Calculated properties

otherwise H-covered Si(001)-2×1, reaction CH3* + H* → CH4(g) (recombinative desorption) at facing atoms of two dimer rows (Si-CH3 and Si-H), 2.36 nm² cell by r2SCAN+rVV10 (remark: its k-points omit Γ, so the gap may be too wide) → E_HOMO (slab, vs. vacuum, before reaction) -5.30 eV, pre-reaction slab LUMO (vs. vacuum) -3.32 eV, E_HOMO − E_vac of the slab after the reaction step with any gaseous product removed -5.13 eV
an O dangling bond (backed by two Hf) near the interface of amorphous HfO2 on monolayer WS2, 1.2 Å into the amorphous HfO2 from interface 1, total charge 0, reaction: O-H + H′2 → O-H′ + HH′ by HISS (remark: one path at one site in one model; not checked against measurements) → barrier for the forward reaction 1.36 eV, reverse activation energy 1.36 eV, energy of reaction (final minus initial state) 0.00 eV
second transition state in the aqueous cleavage of the Si-O bond of Si(NH2)(OH)2-OSiH3 (a cluster model of silicon oxynitride) by H3PO4 with H3O⁺, 3 further explicit waters, etchant at 1 mol/L, its parts already together, associative path; at this point: Si-O forms by ωB97M-V/SMD//B3LYP-D4 → Wiberg bond index of the Si–O bond to the leaving group 0.66, partial charge on the central Si from IAO population analysis 1.83 e, IAO atomic charge on the departing O atom -1.03 e, Si-O Wiberg bond order (forming bond) 0.18
adsorbate-free Rh (111) facet, Si atom (bonded to 3 Rh of the surface) of intact adsorbed SiH2, surface coverage 1.01 nm⁻² by PBEsol ΔSCF on r2SCAN+rVV10 geometries (remark: not checked against measurements; partly dissociated, with a bond stretched by over 18%; at best metastable, as a reacted form is lower) → work-function-corrected Si 2p3/2 binding energy shift vs. Si with 2 bonded H neighbours in SiH2 vapour (Φ of the adsorbate-free surface added) -3.93 eV
amorphous InGaZnO4 with 6.9 OH groups/nm², surface Zn atom (bonded to 4 O; 2.6 Å below the adsorbate-free surface's top heavy atom) beside the adsorbed product of the step O-H* + O-AlCl2* → (O)2AlCl* + HCl (earlier: AlCl3 monomer binds at O-H and loses Cl as HCl), surface coverage 0.86 nm⁻² by PBEsol ΔSCF on r2SCAN+rVV10 geometries (remark: its lab check passed, but had no case like this; one small patch, and a learned potential made the glass; the surface is metastable, as it has a lower form; its calibration, in a metal, may not carry over; the product may have lower forms) → binding energy E_b of the zinc 2p3/2 level with respect to the vacuum level of the surface without adsorbates (calibrated to one measured line) 1025.75 eV
amorphous mixed oxide of indium, gallium and zinc in the atomic proportions 1:4:1, O atom (bonded to 2 In and 1 Ga at 1.86 to 2.16 Å), pristine, quenched model 7 by HSE06 on r2SCAN geometries (remark: such values missed their lab check; a learned potential made the glass) → NQCC C_Q for ¹⁷O 5.79 MHz
TiN(111)/orthorhombic Hf0.5Zr0.5O2/TiN(111) stack, added O atom (bonded to 6 Ti at 2.21 to 2.24 Å; 3.5 Å into the electrode from the electrode's outer plane that the polarization points towards) at O on N's site (3.5 Å into the electrode from the electrode's outer plane that the polarization points towards) in a stack by r2SCAN ΔSCF (remark: atoms' shifts narrowly missed their lab check; one small model of the interface; the stack's own moments are left out) → O 1s BE (vs. E_F, calibrated to one measured line) 531.30 eV
AlN(0001) with 3/4 ML of F (1 ML = one per top-layer Al atom), surface Al atom (bonded to 3 N; 1.8 Å below the adsorbate-free surface's top heavy atom) beside intact adsorbed EtSH, surface coverage 1.00 nm⁻² by r2SCAN on r2SCAN+rVV10 geometries (remark: the slab has an unscreened polarization field; a bond of the surface opens) → ground-state q_Bader(Al) 2.39 e, net Bader charge of the core-ionized aluminum atom, core-hole charge included 2.59 e
alpha-quartz SiO2 [P3221], Ga on Si's site next to interstitial H, in its lowest form at each charge by HSEsol (remark: the pair may not be bound; not checked against measurements) → minimum principal component of the elastic dipole tensor, charge state -2, Fermi level at the valence band maximum (positive for expansion) 1.1 eV, elastic dipole P_mid (intermediate eigenvalue, positive for outward expansion of the crystal), charge -2, E_F = VBM 3.9 eV, maximum principal elastic dipole, charge -2, E_F − E_VBM = 0 (positive for expansion) 7.0 eV
RuSi (ruthenium monosilicide) [Pm-3m], substitutional platinum impurity at the silicon site, chemical-potential range limited by precipitation of the pure elements or by vacancies forming spontaneously, without other compounds as competing phases by DFT-r2SCAN (remark: not checked against measurements) → solution energy of Pt under Ru-rich conditions, relative to bulk Pt 2.03 eV, solution energy of Pt under Si-rich conditions, relative to bulk Pt 2.30 eV
In2O3 (amorphous), In atom (bonded to 6 O; 3.87 Å from the defect) at an O vacancy with one H 3.8 Å away (charge -1; as H on metal; the missing O was bonded to 3 In; the metals nearest to the vacant site are In at 1.8 Å, In at 1.9 Å, In at 2.2 Å, In at 3.5 Å and In at 3.5 Å) by HSE06 on r2SCAN geometries (remark: such values missed their lab check, which had only other elements; a learned potential made the glass; it may ionize in a larger cell; metals trap two of the electrons, and in HSE06 such forms are almost never as stable as charge +1) → ¹¹⁵In nuclear quadrupole coupling constant (C_Q) 336 MHz
clean (110) surface of AlAs, reaction SbH3(g) → SbH2* + H* (dissociative adsorption; SbH2 goes to the Al atom and H to the As atom) at two bonded surface atoms (bare Al and bare As), simulation cell of area 1.36 nm² by transition-state theory on RPBE//r2SCAN+rVV10 (remark: r2SCAN+rVV10 missed its lab check on barriers) → log10 of the reaction rate per free site (s⁻¹) from the gas phase at 1 Torr and 400 °C -2.6, log10 of the reaction rate per free site (s⁻¹) from the gas phase at 1 Torr and 550 °C -1.6, log10 of the reaction rate per free site (s⁻¹) from the gas phase at 1 Torr and 700 °C -0.9
4H-silicon carbide, substitutional arsenic impurity at the silicon site complexed with the hydrogen interstitial, Si site with quasi-cubic stacking, spin magnetic moments of 0 μB in the +2 charge state and 1 μB in the +1 charge state, with the +2 state in a metastable atomic configuration by HISS (remark: one charge is never the lowest (negative U); the pair isn't bound at some charges; the carrier changes its orbital on the way; one vibration describes it poorly; such barriers missed their lab check, and real ones can be far lower) → classical hole trapping barrier from configuration-coordinate potential energy curves, defect charge +1 before capture 0.33 eV
thermal ALD of Ni on Ni(111) from Ni(CO)4, then HI, then H2, doses: 10 Pa for 2 s then 100 Pa for 10 s then 100 Pa for 10 s, with 5 s purges by a mean-field microkinetic model on RPBE//rev-vdW-DF2 (worse than guessing on published processes) (remark: this model missed its lab check; the model has no sink for the precursor's carbon, so any that stays limits growth; unlimited, CVD-like growth from an endless supply of gas) → net Ni atom uptake per ALD cycle at 100 °C 740 atoms/nm², net Ni atom uptake per ALD cycle at 200 °C 80000 atoms/nm², net Ni atom uptake per ALD cycle at 300 °C 170000 atoms/nm², net Ni atom uptake per ALD cycle at 400 °C 150000 atoms/nm²
the reaction Ir(CH2CHCHCH2)(Cp)* → Ir(Cp)* + CH2CHCHCH2* on Ir(211) precovered with 7.7 O per nm², 1.82 nm² cell by harmonic transition-state theory on r2SCAN+rVV10//rev-vdW-DF2 (remark: the same calculation in rev-vdW-DF2 missed its lab check on clean surfaces' barriers; may be too fast, as any rise to the separated fragments isn't counted) → log10 of the forward rate constant in s⁻¹ at 200 °C 4.9, log10 of the forward rate constant in s⁻¹ at 300 °C 6.3, log10 of the forward rate constant in s⁻¹ at 400 °C 7.3, log10 γ (reaction probability per gas-phase collision with the surface, no blocking by the layer, 300 °C) 0.0
clean anatase TiO2(101) surface, surface O atom (bonded to 2 Ti, and to Mo of the adsorbate; 0.1 Å above the adsorbate-free surface's top heavy atom) beside intact adsorbed MoOCl4, surface coverage 0.86 nm⁻² by r2SCAN on r2SCAN+rVV10 geometries (remark: partly dissociated, with a bond stretched by over 18%; at best metastable, as a reacted form is lower) → ground-state q_Bader(O) -1.13 e, net Bader charge of the core-ionized oxygen atom, core-hole charge included -0.76 e